DFT results

Q: What does PET-OMat-S (machine-learned potential) give for MnCdV2O7 (space group C2)?
A: The Hill-averaged shear modulus G_H is 25.41 GPa, the aggregate Young's modulus Y (VRH) is 69.17 GPa, the ω_max(Γ) of the simulation cell is 875.7 1/cm, the energy relative to the composition-weighted average of Mn2V2O7 and Cd2V2O7 in their C2/m forms is -0.354 meV/atom, the Poisson's ratio (Voigt–Reuss–Hill average) is 0.361 and the polycrystalline longitudinal sound velocity is 5.363 km/s.

Task: estimate the EAM (force field) result for Fe3Co3Ni2Pd (space group P31m).
Answer: Hill-averaged shear modulus G_H 48.68 GPa, aggregate Young's modulus Y (VRH) 131.8 GPa, ω_max(Γ) of the simulation cell 265.1 1/cm and energy relative to the composition-weighted average of FeCoPd and FeCoNi in their P3m1 forms 6.880 meV/atom

Task: estimate the GFN1-xTB (tight binding) result for AlIn2Ga9N12 (space group Cm).
Answer: Hill-averaged shear modulus G_H 45.99 GPa, aggregate Young's modulus Y (VRH) 118.7 GPa, ω_max(Γ) of the simulation cell 525.8 1/cm, energy relative to the composition-weighted average of InGa3N4 and AlGa3N4 in their Cm forms -13.98 meV/atom, Poisson's ratio (Voigt–Reuss–Hill average) 0.290 and Vickers hardness (empirical model) 6.945 GPa

Q: What does PET-OMAD-S (machine-learned potential) give for ZrSn3C4 (space group P-43m)?
A: The Hill-averaged shear modulus G_H is 56.37 GPa, the aggregate Young's modulus Y (VRH) is 147.9 GPa, the ω_max(Γ) of the simulation cell is 685.6 1/cm and the energy relative to the composition-weighted average of ZrC and SnC in their F-43m forms is 68.24 meV/atom.

Q: What does PET-OMat-S (machine-learned potential) give for GeSnSi4N8 (space group Pm)?
A: The Hill-averaged shear modulus G_H is 81.63 GPa, the aggregate Young's modulus Y (VRH) is 210.9 GPa, the ω_max(Γ) of the simulation cell is 1032 1/cm, the energy relative to the composition-weighted average of GeSi5N8 and GeSn5N8 in their Pm forms is 63.91 meV/atom, the Poisson's ratio (Voigt–Reuss–Hill average) is 0.292 and the Vickers hardness (empirical model) is 12.33 GPa.

Task: estimate the PET-MAD-S 1.6 (machine-learned potential) result for Hf5NbC6 (space group C2/m).
Answer: Hill-averaged shear modulus G_H 173.8 GPa, aggregate Young's modulus Y (VRH) 417.3 GPa, Poisson's ratio (Voigt–Reuss–Hill average) 0.201, polycrystalline longitudinal sound velocity 6.227 km/s, transverse wave speed c_T in a polycrystalline solid 3.811 km/s and Debye temperature from elastic constants 543.7 K

Q: What does PET-OMat-S (machine-learned potential) give for Cd3Hg3SeS2Te3 (space group Cm)?
A: The Hill-averaged shear modulus G_H is 12.24 GPa, the aggregate Young's modulus Y (VRH) is 33.14 GPa, the ω_max(Γ) of the simulation cell is 243.7 1/cm, the energy relative to the composition-weighted average of CdHgSeTe and CdHgSTe in their R3m forms is -0.591 meV/atom, the Poisson's ratio (Voigt–Reuss–Hill average) is 0.354 and the polycrystalline longitudinal sound velocity is 2.932 km/s.

Task: estimate the MACE-MPA-0 (machine-learned potential) result for Ti3Hf2C2N3 (space group I4/mmm).
Answer: Hill-averaged shear modulus G_H 176.5 GPa, aggregate Young's modulus Y (VRH) 436.2 GPa, single-crystal elastic constant C11 506.0 GPa, single-crystal elastic constant C12 171.7 GPa, single-crystal elastic constant C13 131.6 GPa and single-crystal elastic constant C33 595.4 GPa

Q: What does PBEsol give for Cu2InAlO4 (space group P-3m1)?
A: The Hill-averaged shear modulus G_H is 47.89 GPa, the aggregate Young's modulus Y (VRH) is 130.3 GPa, the single-crystal elastic constant C11 is 204.4 GPa, the single-crystal elastic constant C12 is 88.97 GPa and the single-crystal elastic constant C13 is 115.9 GPa.

Q: What does PBEsol give for BaHfTe3 (space group Pnma)?
A: The Hill-averaged shear modulus G_H is 24.64 GPa and the aggregate Young's modulus Y (VRH) is 62.90 GPa.

Task: estimate the SevenNet-l3i5 (machine-learned potential) result for NaLi3Nb4O12 (space group R3).
Answer: Hill-averaged shear modulus G_H 37.73 GPa, aggregate Young's modulus Y (VRH) 99.76 GPa, ω_max(Γ) of the simulation cell 865.3 1/cm, energy relative to the composition-weighted average of LiNbO3 and NaNbO3 in their R3c forms 11.33 meV/atom, Poisson's ratio (Voigt–Reuss–Hill average) 0.322 and polycrystalline longitudinal sound velocity 5.739 km/s

Q: What does MACE-MPA-0+D3(BJ) (machine-learned potential) give for Al4As3PO16 (space group I-4)?
A: The Hill-averaged shear modulus G_H is 18.53 GPa, the aggregate Young's modulus Y (VRH) is 42.42 GPa, the single-crystal elastic constant C11 is 36.94 GPa, the single-crystal elastic constant C12 is 1.44 GPa, the single-crystal elastic constant C13 is 15.66 GPa and the single-crystal elastic constant C33 is 49.44 GPa.

Q: What does PBE give for Si4C2SnGe (space group Pm)?
A: The Hill-averaged shear modulus G_H is 76.37 GPa, the aggregate Young's modulus Y (VRH) is 184.3 GPa, the ω_max(Γ) of the simulation cell is 726.0 1/cm and the energy relative to the composition-weighted average of Si2CGe and Si2CSn in their Pmn21 forms is 11.85 meV/atom.

Q: What does PET-MAD-S 1.6 (machine-learned potential) give for Cu4Zn2HfTiSe8 (space group C2)?
A: The Hill-averaged shear modulus G_H is 17.81 GPa, the aggregate Young's modulus Y (VRH) is 49.01 GPa, the ω_max(Γ) of the simulation cell is 302.9 1/cm and the energy relative to the composition-weighted average of Cu2ZnHfSe4 and Cu2ZnTiSe4 in their I-4 forms is 0.414 meV/atom.

Task: estimate the PET-OMat-S (machine-learned potential) result for Fe2Co3NiO8 (space group R-3m).
Answer: Hill-averaged shear modulus G_H 82.03 GPa, aggregate Young's modulus Y (VRH) 212.0 GPa, ω_max(Γ) of the simulation cell 635.2 1/cm, energy relative to the composition-weighted average of FeNi2O4 and FeCo2O4 in their Fd-3m forms -28.27 meV/atom, Poisson's ratio (Voigt–Reuss–Hill average) 0.292 and polycrystalline longitudinal sound velocity 7.036 km/s

Q: What does SevenNet-l3i5 (machine-learned potential) give for La9Pd2Pt4 (space group P1)?
A: The Hill-averaged shear modulus G_H is 5.79 GPa, the aggregate Young's modulus Y (VRH) is 16.72 GPa, the ω_max(Γ) of the simulation cell is 116.5 1/cm, the energy relative to the composition-weighted average of La3Pt2 and La3Pd2 in their R-3 forms is -1.388 meV/atom, the Poisson's ratio (Voigt–Reuss–Hill average) is 0.444 and the polycrystalline longitudinal sound velocity is 2.552 km/s.

Task: estimate the PET-OMat-S (machine-learned potential) result for Hf2ZrNi3Al3 (space group Amm2).
Answer: Hill-averaged shear modulus G_H 60.37 GPa, aggregate Young's modulus Y (VRH) 157.8 GPa, ω_max(Γ) of the simulation cell 330.4 1/cm and energy relative to the composition-weighted average of ZrNiAl and HfNiAl in their P-62m forms -0.120 meV/atom

Q: What does rigid-ion Morse (force field) give for Mg4ZnO5 (space group C2/m)?
A: The Hill-averaged shear modulus G_H is 103.1 GPa, the aggregate Young's modulus Y (VRH) is 257.8 GPa, the Poisson's ratio (Voigt–Reuss–Hill average) is 0.251, the polycrystalline longitudinal sound velocity is 8.515 km/s, the transverse wave speed c_T in a polycrystalline solid is 4.912 km/s and the Debye temperature from elastic constants is 768.5 K.

Task: estimate the PET-MAD-S 1.6 (machine-learned potential) result for In5As2Sb3 (space group R3m).
Answer: Hill-averaged shear modulus G_H 21.48 GPa, aggregate Young's modulus Y (VRH) 56.02 GPa, single-crystal elastic constant C11 80.21 GPa, single-crystal elastic constant C12 31.94 GPa, single-crystal elastic constant C13 29.10 GPa and single-crystal elastic constant C33 87.73 GPa

Task: estimate the PBE result for CaSn3S4 (space group Pm-3m).
Answer: Hill-averaged shear modulus G_H 30.93 GPa, aggregate Young's modulus Y (VRH) 78.38 GPa, single-crystal elastic constant C11 130.8 GPa, single-crystal elastic constant C12 18.71 GPa and single-crystal elastic constant C44 20.32 GPa

Task: estimate the PET-OMat-S (machine-learned potential) result for LiCa2Mg2B3N6 (space group Fmmm).
Answer: Hill-averaged shear modulus G_H 30.40 GPa, aggregate Young's modulus Y (VRH) 82.12 GPa, ω_max(Γ) of the simulation cell 1788 1/cm, Poisson's ratio (Voigt–Reuss–Hill average) 0.351, polycrystalline longitudinal sound velocity 7.133 km/s and transverse wave speed c_T in a polycrystalline solid 3.421 km/s

Q: What does PET-OMat-S (machine-learned potential) give for HfVO4 (space group Pmc2_1)?
A: The Hill-averaged shear modulus G_H is 24.00 GPa, the aggregate Young's modulus Y (VRH) is 65.25 GPa, the ω_max(Γ) of the simulation cell is 937.9 1/cm, the Poisson's ratio (Voigt–Reuss–Hill average) is 0.359, the polycrystalline longitudinal sound velocity is 5.005 km/s and the transverse wave speed c_T in a polycrystalline solid is 2.345 km/s.

Task: estimate the LDA result for AlIn2GaN4 (space group P-42m).
Answer: Hill-averaged shear modulus G_H 79.48 GPa, aggregate Young's modulus Y (VRH) 206.3 GPa, Poisson's ratio (Voigt–Reuss–Hill average) 0.298, Vickers hardness (empirical model) 12.00 GPa, polycrystalline longitudinal sound velocity 6.676 km/s and transverse wave speed c_T in a polycrystalline solid 3.583 km/s

Q: What does MACE-MPA-0 (machine-learned potential) give for Al4PAsSb2 (space group Cm)?
A: The Hill-averaged shear modulus G_H is 28.86 GPa, the aggregate Young's modulus Y (VRH) is 75.32 GPa, the Poisson's ratio (Voigt–Reuss–Hill average) is 0.305, the Vickers hardness (empirical model) is 4.358 GPa, the polycrystalline longitudinal sound velocity is 5.257 km/s and the transverse wave speed c_T in a polycrystalline solid is 2.785 km/s.